Simulation summary

DFT (PBEsol) predicts that the GaAl2As3(010) surface (Imm2, No. 44) (12.2 Å slab) has a valence band maximum below the vacuum level of 5.2 eV.
HSE06@PBE predicts that a (110)-oriented surface of hafnium silicate (HfSiO4) (F-43m, No. 216) (8.7 Å slab) has a valence band maximum below the vacuum level of 7.2 eV.
r2SCAN meta-GGA gives the AlGa5N6(10-10) surface (P31m, No. 157) (14.3 Å slab) a valence band maximum below the vacuum level of 6.1 eV.
r2SCAN meta-GGA predicts that Si_B in a sheet of boron nitride (BN) (Si doping level: 11.1%) (remark: doubtful) has a valence band maximum below the vacuum level of 4.7 eV.
DFT (PBEsol) predicts that the Hf2SrBaO6(100) surface (I-42m, No. 121) (11.6 Å slab) has a valence band maximum below the vacuum level of 5.9 eV.
DFT-LDA predicts that the AlGa2As2Sb(100) surface (Pmn2_1, No. 31) (6.2 Å slab) has a valence band maximum below the vacuum level of 5.1 eV.
DFT (PBEsol) predicts that the alpha-cristobalite silica(001) surface (8.8 Å slab) has a valence band maximum below the vacuum level of 8.1 eV. In the lab, SiO2 (amorphous) shows an ionisation energy of 9.4 eV.
r2SCAN meta-GGA gives the (11-20) surface of InGaP2 (P3m1) (8.0 Å film) a valence band maximum below the vacuum level of 5.6 eV.